Simulation summary

Crystal, Symmetry, Case, Functional, Remark, E_vac − E_F [eV], lab value
AlCa6Mg5, Immm, "(001) surface, 8.2-Å-thick slab", PBEsol+D3(BJ), -, 3.24, -
CuIn4Pd2, R-3m, "(10-11) surface, 7.3-Å-thick slab", DFT-r2SCAN, -, 4.13, -
Ru, R-3m, "(11-20) surface, 5.4 Å film", SG4, -, 4.45, Ru (P63/mmc): work function 4.6 eV (metallic Ru on electrode surface)
AgAu8, I4/mmm, "(110) surface, 6.1-Å-thick slab", DFT-HSE06, doubtful, 4.93, -
TaWMo2, -, "(010) film, about 9 Å thick (on the ordered crystal's own axes)", DFT-PBEsol, -, 4.73, -
IrCo4Al5, P4/mmm, "(101) surface, 11.2 Å film", DFT-r2SCAN, -, 4.07, -
AlLaZn, C2/m, "(110) surface, 7.9-Å-thick slab", r²SCAN+SOC, -, 3.16, -
NiSi2Zr2, C2/m, "(010) surface, 7.7-Å-thick slab", DFT-r2SCAN, -, 4.10, -
CoPPd, P4/nmm, "(100) surface, 5.3-Å-thick slab", r²SCAN+rVV10, -, 4.92, -
Ba2Ni2Rh, R-3m, "(11-20) surface, 6.3-Å-thick slab", DFT-r2SCAN, -, 2.40, -
AgAuCaSr, -, "slab cut parallel to the (110) plane, ca. 8 Å thick, outermost silver exchanged for mercury", PBEsol+D3(BJ), -, 2.90, -
HfRu3Zr2, P-3m1, "(10-10) surface, 11.8-Å-thick slab", r²SCAN+rVV10+SOC, -, 3.49, -
AgCu2GaSc4, R-3m, "(10-10) surface, 6.7-Å-thick slab", vdW-DF2, -, 3.02, -
TiVW, P4/nmm, "(100) surface, 6.2 Å film", DFT-PBEsol, -, 3.85, -
BiBrMnSe2, -, "slab cut parallel to the (001) plane, ca. 13 Å thick, outermost bismuth exchanged for antimony", DFT (LDA), -, 4.41, -
NpPd2Si2, I4/mmm, "(100) surface, 6.0-Å-thick slab", PBEsol+SOC, not the ground state, 4.11, -
Zr5TaZn4, P4/mmm, "(110) surface, 9.4 Å film", HISS, -, 4.14, -
Ta2AlC MAX phase, P63/mmc, "(10-10) surface, 13.3 Å film", DFT-PBEsol, -, 4.23, -
GeIrY, Pnma, "(010) surface, 8.5-Å-thick slab", DFT-PBEsol, -, 3.79, -
In2Zr, -, "slab cut parallel to the (001) plane, ~14 Å thick", DFT-HSE06, -, 3.84, -
MgPd2, Pnma, "(100) surface, 10.9-Å-thick slab", DFT (LDA), doubtful, 4.48, -
Ni2RhSc3, P4/mmm, "(110) surface, 8.9-Å-thick slab", DFT (LDA), -, 3.44, -
Ti2Zn5Si, Pbam, "(100) surface, 10.9 Å film", DFT-PBEsol, -, 3.58, -
Ni4P2Zr, P4_2/mnm, "(001) surface, 3.5-Å-thick slab", DFT-PBEsol, -, 4.63, -